According to PBEsol, ordered Cs0.5Na0.5Br in P4/nmm, tetragonal has a hole mass (harmonic mean over directions) of 1.242 m_e.

At the TPSS level, TiScP2 in P4/mmm, tetragonal shows a density of states within about 0.2 eV of the Fermi level of 0.479 states/eV per atom and a mean Fermi velocity of 4.850 10⁵ m/s.

According to HISS, Mg2Pt9Ni in P4/mmm has a volume of 14.6 Å³/atom.

According to PBEsol+DMFT, CrFCl2 in Immm, orthorhombic (under biaxial strain of +2% in the (001) plane) has a largest lasting moment of a d shell in the paramagnet of 3.017 μB and a largest instantaneous moment of a d shell of 3.150 μB.

At the HSE06 level, Mo5WTiTa in I4mm, tetragonal shows a volume of 15.7 Å³/atom.

According to MACE-MPA-0 (machine-learned potential), Sn4LaCa in F-43m, cubic has a lowest optical phonon at the zone centre (negative if imaginary) of -29.17 cm⁻¹.

According to r2SCAN, Bi5Cu4Y2 in I4/mmm, tetragonal (lattice fixed to that of Y2Cu4Sb5) has a density of states within about 0.4 eV of the Fermi level of 0.273 states/eV per atom.

According to PBEsol, A15 SnZr3 has a Poisson's ratio (Hill average) of 0.327, a longitudinal speed of sound in a polycrystal of 4.739 km/s, a transverse speed of sound in a polycrystal of 2.405 km/s and an elastic Debye temperature of 288.4 K.